{"compound": "YPd2Ag", "space_group": "P4/mmm", "method": "r2SCAN", "nearest neighbours (Pd–Ag) [Å]": 2.90, "nearest neighbours (Y–Pd) [Å]": 2.90}
{"compound": "TeO2F2", "space_group": "P4/mmm", "method": "r²SCAN+rVV10", "nearest neighbours (Te–F) [Å]": 1.84, "nearest neighbours (Te–O) [Å]": 1.87}
{"compound": "LaY2Ir9", "space_group": "R-3m", "method": "r2SCAN", "nearest neighbours (Ir–Ir) [Å]": 2.63, "nearest neighbours (Y–Ir) [Å]": 3.06, "nearest neighbours (La–Ir) [Å]": 3.07}
{"compound": "Mo2Mn3Si", "space_group": "R-3m", "method": "r2SCAN", "nearest neighbours (Mn–Mn) [Å]": 2.40, "nearest neighbours (Mn–Si) [Å]": 2.42, "nearest neighbours (Mo–Si) [Å]": 2.82}